{"compound": "orthorhombic In2NbO5", "space_group": "Cmm2, No. 35", "method": "DFT-r2SCAN", "formation enthalpy [eV per atom]": -2.15}
{"compound": "triclinic SrNbO2", "space_group": "P-1, No. 2", "method": "DFT-r2SCAN", "cell volume per atom [Å^3/atom]": 15.7}
{"compound": "monoclinic NaTlMgTiNbTe5", "space_group": "Pm, No. 6", "system": "double counting: fixed, bands: pbesol, kelvin: 600", "method": "PBEsol+DMFT at 600 K with a fixed double counting, paramagnetic", "band gap of the paramagnetic state from DMFT [eV]": 0.0, "ratio of the DMFT effective mass to the band mass": 1.89, "DMFT Sommerfeld coefficient Cel/T per formula unit [mJ/(mol K²)]": 26.0, "largest PM-state long-lived site magnetic moment along one axis calculated with DMFT [Bohr magnetons]": 0.93, "largest equal-time local moment along one axis in DMFT [Bohr magnetons]": 1.80}
{"compound": "hexagonal MnZr3N5", "space_group": "P63/mmc, No. 194", "method": "DFT-r2SCAN", "total magnetic moment per atom [μB per atom]": 0.00}